Simulation summary

dried amorphous SiO2, with strained, exposed Si and 1.4 free OH per nm², O atom (in C3H5O2; bonded to C) of reacted EtCOOH (split into C3H5O2 (on Si) and H (on O)), coverage 0.69 per nm²; HSE06 ΔSCF on r²SCAN+rVV10 geometries (remark: its lab check passed, but had no case like this; one small patch, and a learned potential made the glass; the surface is metastable, as it has a lower form; other products may be lower); BE(O 1s) relative to E_vac of the surface prior to adsorption (single-line experimental calibration): 538.03 eV; O 1s chemical shift referenced to the substrate's own O 1s line: -0.13 eV